Simulation summary

Crystal  Symmetry  Theory  Volume per atom [Å³/atom]
In₈Sn  I4/mmm  r2SCAN  26.5